compound  space group  method  electron effective mass in a direction tilted 13 degrees from the a axis [m_e]  electron effective mass along the b axis [m_e]  electron effective mass along a direction 13° from the reciprocal axis c* [m_e]
HgCs6Br5  C2/m, no. 12  r²SCAN+rVV10  2.0  2.6  3.8